silicon vacancy (V_Si) in the vicinity of the Si(111)-SiO2 interface, 1.5 Å on the Si side of interface 2, site bonded to 4 Si atoms by TASK (remark: one site in one model; one charge is only metastable; the defect moves or rebonds away from this site; includes a wider rearrangement of the stack; the same calculation in HSE06 missed its lab check) → thermodynamic transition level ε(+1/0) relative to the Si valence band maximum -0.47 eV
vacancy on the Si site near the interface of the HfO2/SiO2 layers on Si(110), 2.7 Å into the Si from interface 4, the lower (110) face of Si against SiO2, at a site bonded to 4 Si by HISS (remark: one site in one model; one charge is only metastable; the same calculation in HSE06 missed its lab check) → thermodynamic transition level ε(-1/-2) relative to the Si valence band maximum 1.50 eV
O interstitial near the Si(001) interface with Si4O5N2, d = 0.1 Å from interface 1 into a-Si4O5N2, bonding: 2 Si (q = 0), 2 Si (q = -2) by HSE06 (remark: one site in one model; a metastable level; its rebonding leaves an atom further out short of a bond; this method missed its lab check) → thermodynamic transition level ε(-1/-2) relative to the Si valence band maximum 0.69 eV, (-1/-2) charge transition level below the CBM of Si 0.44 eV, (-1/-2) charge transition level above the VBM of amorphous Si4O5N2 3.17 eV, thermodynamic transition level (-1/-2), energy below the conduction band minimum of amorphous Si4O5N2 2.83 eV
S on Si's site with added H near the interface of Si3N4 on Si(001), 3.3 Å into the Si from interface 1 by r2SCAN (remark: one site in one model; one charge is only metastable; the same calculation in HSE06 missed its lab check) → thermodynamic transition level ε(+3/+2) relative to the Si valence band maximum -0.06 eV, thermodynamic transition level ε(+3/+1) relative to the Si valence band maximum -0.46 eV, thermodynamic transition level ε(+2/+1) relative to the Si valence band maximum -0.87 eV
O vacancy with 2 H atoms added near the interface between HfO2 and Si(001), a-HfO2 region, 1.1 Å from interface 1 (top face of Si(001) facing HfO2) by TASK (remark: one site in one model; the same calculation in HSE06 missed its lab check) → thermodynamic transition level ε(+2/0) relative to the Si valence band maximum 0.69 eV
silicon vacancy (V_Si) in the vicinity of the Si(001)-Si2N2O interface, 3.5 Å on the Si side of interface 1, site bonded to 4 Si atoms by HSE06 (remark: one site in one model; a nearby site is lower; a lower state of another sort isn't counted; a broken-symmetry spin state; this method missed its lab check) → thermodynamic transition level ε(0/-1) relative to the Si valence band maximum 0.75 eV, (0/-1) charge transition level below the CBM of Si 0.37 eV, (0/-1) charge transition level above the VBM of amorphous Si2N2O 2.24 eV, thermodynamic transition level (0/-1), energy below the conduction band minimum of amorphous Si2N2O 2.76 eV, thermodynamic transition level ε(-1/-2) relative to the Si valence band maximum 1.10 eV, (-1/-2) charge transition level below the CBM of Si 0.02 eV